GGA-PBEsol gives ordered Na<sub>0.5</sub>Li<sub>0.5</sub>C(100) surface (Imm2, No. 44) (4.1 Å thick layer) (remark: doubtful: it includes the strain energy of another functional's geometry) an E<sub>surf</sub> of 0.28 J/m².
GGA-PBE gives the (010) surface of Ge4S2SeTe (Cm) (5.9 Å film) (remark: doubtful: it includes the strain energy of another functional's geometry) an E<sub>surf</sub> of 0.31 J/m².
MEAM (force field) gives B2 MgLi(110) surface (Pm-3m, No. 221) (14.5 Å thick layer) an E<sub>surf</sub> of 0.58 J/m².
GGA-PBEsol predicts that the (0001) surface of Cu2HfP2 (P-3m1) (18.2 Å film) has an E<sub>surf</sub> of 0.76 J/m².
GGA-PBE gives AgAl<sub>5</sub>(100) surface (C2/m, No. 12) (14.1 Å thick layer) an E<sub>surf</sub> of 0.82 J/m².
EAM (force field) predicts that Cu(111) surface (10.3 Å thick layer) has an E<sub>surf</sub> of 1.18 J/m². As measured, Cu (Fm-3m) has a mean surface energy of 1.7 J/m² (solid-vapor).
PET-OMat-S (machine-learned potential) predicts that B<sub>2</sub>AsSb(11-20) surface (R3m, No. 160) (5.3 Å thick layer) has an E<sub>surf</sub> of 1.19 J/m².
MACE-MPA-0 (machine-learned potential) gives the (110) surface of B2 ScAg (Pm-3m) (12.2 Å film) an E<sub>surf</sub> of 1.06 J/m².
GGA-PBE predicts that the (10-10) surface of wurtzite LiBr (P63mc) (3.6 Å film) (remark: doubtful: it includes the strain energy of another functional's geometry) has an E<sub>surf</sub> of 0.13 J/m².
PET-OMat-S (machine-learned potential) predicts that ordered Sn<sub>0.5</sub>Si<sub>0.5</sub>C(11-20) surface (P6<sub>3</sub>mc, No. 186) (5.0 Å thick layer) has an E<sub>surf</sub> of 1.69 J/m².
MACE-MPA-0 (machine-learned potential) predicts that RhNiAs(100) surface (P4/nmm, No. 129) (7.1 Å thick layer) has an E<sub>surf</sub> of 1.33 J/m².
GGA-PBEsol predicts that LiTi<sub>2</sub>O<sub>4</sub>(010) surface (Imm2, No. 44) (8.0 Å thick layer) has an E<sub>surf</sub> of 0.76 J/m².
MACE-MPA-0 (machine-learned potential) gives alpha-cristobalite-like CO<sub>2</sub>(001) surface (9.9 Å thick layer) an E<sub>surf</sub> of -0.41 J/m².
GGA-PBE gives zinc-blende CuCl(110) surface (F-43m, No. 216) (16.8 Å thick layer) (remark: doubtful: it includes the strain energy of another functional's geometry) an E<sub>surf</sub> of -0.52 J/m².
GGA-PBEsol gives GeSi<sub>2</sub>C<sub>2</sub>Sn(11-20) surface (P3m1, No. 156) (3.5 Å thick layer) an E<sub>surf</sub> of 0.91 J/m².
SevenNet-l3i5 (machine-learned potential) predicts that the (11-20) surface of CrMoCN (P3m1) (5.6 Å film) has an E<sub>surf</sub> of 1.93 J/m².
r²SCAN predicts that the (11-20) surface of BaPtSb (P-6m2) (4.6 Å film) (remark: doubtful: it includes the strain energy of another functional's geometry) has an E<sub>surf</sub> of 0.63 J/m².
GGA-PBE predicts that the (010) surface of HfZr2TiO8 (Cmmm) (10.3 Å film) has an E<sub>surf</sub> of 0.87 J/m².
DFT-LDA predicts that TaC(110) surface (F-43m, No. 216) (10.1 Å thick layer) has an E<sub>surf</sub> of 2.62 J/m². In the lab, TaC (phase not stated) shows a mean surface energy of 1.29 J/m² (1373 K).
rigid-ion Morse (force field) gives Sr<sub>2</sub>TiSnO<sub>6</sub>(100) surface (I4/m, No. 87) (11.2 Å thick layer) (remark: doubtful) an E<sub>surf</sub> of 1.68 J/m².
EAM (force field) gives Ag(001) surface (10.1 Å thick layer) an E<sub>surf</sub> of 0.98 J/m². Experimentally, Ag (Fm-3m) has a mean surface energy of 1.14 J/m² (crystal-vapor).
GGA-PBE gives Nb<sub>4</sub>V<sub>2</sub>C<sub>3</sub>(110) surface (C2/m, No. 12) (12.0 Å thick layer) an E<sub>surf</sub> of 2.99 J/m².
PBEsol+D3 predicts that the (100) surface of BiCuSeO (P4/nmm) (7.9 Å film) (remark: doubtful: it includes the strain energy of another functional's geometry) has an E<sub>surf</sub> of 0.96 J/m².
GGA-PBEsol gives NaCl-type LuN(001) surface (9.4 Å thick layer) an E<sub>surf</sub> of 1.32 J/m².